{"formula": "uncomplexed tin point defect in HfO₂ with μ(O) at −2 eV relative to its reference", "xc": "VASP (PBEsol, Makov-Payne)", "trap depth of the first electron [eV]": 0.444, "defect relaxation energy for the first captured electron [eV]": 0.961, "optical ionisation energy of the first captured electron [eV]": 1.40, "E_binding [eV]": 0.000}